Calculated properties

Compound  Symmetry  Functional  Threshold energy for direct absorption of 1 per micrometer [eV]  Calculated energy difference ΔE (absorption onset minus band gap) [eV]  Threshold energy for direct absorption of 10 per micrometer [eV]  Direct absorption coefficient at 589 nm [per μm]  Ideal solar cell efficiency η (thickness L = 0.5 μm, direct absorption) [%]
triclinic LiPbP3O9  P-1, triclinic  r²SCAN shifted to the HSE06 gap + SOC  5.72  0.09  5.86  0.00  0.0